Computed values

| Compound | System | Theory | Remark | Result |
|---|---|---|---|---|
| CH3* dissociation into CH2* and H* on the Si-terminated C49-TiSi2(021) surface (a < c < b) | - | r2SCAN+rVV10//rev-vdW-DF2 | the same calculation in rev-vdW-DF2 missed its lab check | activation barrier relative to the adsorbed reactant 1.00 eV |
| amorphous indium gallium zinc oxide with an atomic ratio of In:Ga:Zn = 1:1:2 | In atom (bonded to 6 O; 2.77 Å from the defect) at interstitial H (charge -1; as a hydroxyl; nearest metals Zn at 2.4 Å, Zn at 2.5 Å, Zn at 2.6 Å, In at 2.8 Å and Zn at 3.1 Å) | DFT-r2SCAN | not checked against measurements; a learned potential made the glass; it may ionize in a larger cell; metals trap two of the electrons, and in HSE06 such forms are almost never as stable as charge +1; without the cell's charged background, about 0.2 eV higher per unit of positive charge; with the core hole its sign may differ | ΔEB(In 1s, initial state) with respect to the pristine-film In average -0.31 eV; initial-state contribution to the In 1s binding energy shift, referenced to the same atom with no defect present -0.04 eV |